| formula | space group | system | functional | remark | result |
|---|---|---|---|---|---|
| GeLa2Rh3 | R-3m, rhombohedral | under biaxial strain of -3% in the (0001) plane | PET-OMat-S (machine-learned potential) | - | E_strain 18.30 meV/atom; half-trace of the in-plane stress tensor (compression negative) -5.455 GPa |
| HfSe3 | P21/m, monoclinic | +1.5% uniaxial strain parallel to [010] | rVV10 | - | E_strain 1.882 meV/atom; axial stress under uniaxial loading (tensile positive) 1.653 GPa |
| AlGa2Y6Zn3 | Immm, orthorhombic | +1.2% uniaxial strain parallel to [001] | PET-OMat-S (machine-learned potential) | - | E_strain 0.967 meV/atom; axial stress under uniaxial loading (tensile positive) 1.108 GPa |
| Mg4ZnO5 | R-3m | +1.6% biaxial strain in the (0001) plane, other dimensions held | GGA-PBEsol | - | E_strain 5.658 meV/atom; half-trace of the in-plane stress tensor (compression negative) 6.217 GPa |
| B2 HK | - | under biaxial strain of -2.4% in the (001) plane | DFT-LDA | - | E_strain 4.017 meV/atom; half-trace of the in-plane stress tensor (compression negative) -1.654 GPa |
| wurtzite BP | - | +1.6% uniaxial strain parallel to [0001] | GGA-PBEsol | - | E_strain 4.045 meV/atom; axial stress under uniaxial loading (tensile positive) 7.059 GPa |
| Ru2Co2Ni | P2/m | -2% biaxial strain in the (001) plane | CHGNet 0.3.0 (machine-learned potential) | - | E_strain 12.65 meV/atom; half-trace of the in-plane stress tensor (compression negative) -8.761 GPa |
| Cd2SSe | R3m, rhombohedral | under biaxial strain of -3% in the (0001) plane | r²SCAN | - | E_strain 15.03 meV/atom; half-trace of the in-plane stress tensor (compression negative) -2.837 GPa |
| TiTaNi2Al4 | Pmm2 | -3% uniaxial strain along [001], other dimensions held | EAM (force field) | doubtful: it relaxed to a cell whose proportions differ from the given one's by over 8% | E_strain 4.259 meV/atom; axial stress under uniaxial loading (tensile positive) -3.286 GPa |
| zinc-blende HgS | - | under biaxial strain of +2% in the (001) plane | r²SCAN | - | E_strain 2.294 meV/atom; half-trace of the in-plane stress tensor (compression negative) 0.719 GPa |
| C6HfSi2Ti3 | P3m1, trigonal | under biaxial strain of +1.5% in the (0001) plane | GGA-PBEsol | - | E_strain 5.486 meV/atom; half-trace of the in-plane stress tensor (compression negative) 4.622 GPa |
| wurtzite GaP | P63mc, hexagonal | under biaxial strain of +3.6% in the (10-10) plane | PBEsol+D3(BJ) | - | E_strain 28.51 meV/atom; half-trace of the in-plane stress tensor (compression negative) 6.057 GPa |
| CdIn2MgPt2 | P-4m2, tetragonal | under biaxial strain of -2% in the (001) plane | HSEsol | doubtful | E_strain 1.670 meV/atom |
| Br2ClI | C2/m, monoclinic | under biaxial strain of -3% in the (001) plane | r2SCAN+D3(BJ) | - | E_strain 3.542 meV/atom; half-trace of the in-plane stress tensor (compression negative) -0.611 GPa |
| ScGa2AlN4 | Pmm2 | +1% uniaxial strain along [100] | r²SCAN | - | E_strain 0.893 meV/atom; axial stress under uniaxial loading (tensile positive) 2.503 GPa |
| Mg2In3GaO8 | R-3m | -3.6% biaxial strain in the (11-20) plane, other dimensions held | MACE-MPA-0 (machine-learned potential) | - | E_strain 35.08 meV/atom; half-trace of the in-plane stress tensor (compression negative) -13.63 GPa |